Computed values

MACE-MPA-0 (machine-learned potential) predicts that Zn2Ta2O7 (Fd-3m) (remark: without LO-TO splitting) has a highest-frequency Γ mode without LO–TO splitting of 935 cm⁻¹.

PET-MAD-S 1.6 (machine-learned potential) gives Si (C2/m) (+1.2% uniaxial strain along [100]) a strain energy of 1.149 meV/atom and a uniaxial stress σ (positive in tension) of 1.450 GPa.

GGA-PBE gives Ag3Cu3Bi2 (Pmm2) an E_form of 0.15 eV atom⁻¹.

GLLB-SC predicts that CdZn2Se3 (P3m1) (+1% uniaxial strain along [11-20]) has a reciprocal of the direction-averaged inverse hole effective mass of 0.351 m_0.

GGA-PBEsol predicts that delta-TiH2 (Fm-3m) (under uniaxial strain of -2.4% in the [111] direction) has an average DOS within approximately ±0.2 eV of the Fermi level of 0.490 states/eV per atom, an average vF of 2.129 10⁵ m/s, a strain energy of -0.937 meV/atom and a uniaxial stress σ (positive in tension) of 0.286 GPa.

r²SCAN gives Mn2Co4GaPb (R-3m) an average DOS within approximately ±0.2 eV of the Fermi level of 0.557 states/eV per atom, a spin polarisation of the electronic states near the Fermi level of 5.58 % and a maximum local spin moment of 3.152 Bohr magnetons.

PBE+D3(BJ) predicts that CrI2 (P21) (remark: doubtful: the gap is so narrow that the bands may be inverted) has a reciprocal of the direction-averaged inverse hole effective mass of 1.940 m_0.

DFT-LDA gives CdSn3Mg2O6 (P4mm) an electron effective mass m* of 0.61 m_0.

GGA-PBEsol predicts that MnPtSb (P42/mmc) has an E_form of -0.13 eV atom⁻¹.

SCAN gives Sc3In2Ga3 (P-6m2) an average DOS within approximately ±0.2 eV of the Fermi level of 0.691 states/eV per atom.

PBE+U gives Na4Ti3Cr2O12 (P1) a computed band gap on the k-point mesh, which may exceed the true gap (0 if below 0.1 eV) of 1.06 eV.

GGA-PBEsol predicts that B5P3As2 (R3m) (under uniaxial strain of -3% in the [0001] direction) has a lattice parameter a of 3.282 angstrom, a c-axis lattice parameter of 38.86 angstrom, a theoretical density of 4.080 g/cm3, an average distance from each atom to its closest neighbor of 1.947 angstrom, a distance from phosphorus to the closest atom in its first coordination shell of 1.907 angstrom and a longest P–neighbour distance in the first coordination sphere of 1.987 angstrom.

HSE06@PBE gives In2GaAlO6 (R3) (+2.4% biaxial strain parallel to (0001), zero out-of-plane strain) a computed energy gap of 3.23 eV.

PW91 predicts that β-Zn2V2O7 (C2/m) (remark: doubtful: it includes the strain energy of another functional's geometry) has an E_form of -2.10 eV atom⁻¹.

r²SCAN gives Ba8As4OH2 (I4/mmm) a mean atomic volume of 31.0 Å³ per atom.

GGA-PBE predicts that CuP2 (P21/c) (+0.75% shear strain between [010] and [001]) has a strain energy of 0.225 meV/atom and a shear stress σs of 0.560 GPa.